Task: estimate the DFT (r2SCAN) result for the manganese nickel palladium arsenide Mn3Ni2PdAs3 (Amm2).
Answer: G-modulus 35 GPa and modulus of elasticity 96 GPa

Task: estimate the hybrid DFT (HSE06) result for the potassium lutetium bromide K3LuBr6 (R3).
Answer: theoretical E_g (direct) 5.80 eV